DFT results

Compound	Symmetry	Functional	Heat of formation [eV per atom]
SiCoGe	Pnma	DFT (PBEsol)	-0.2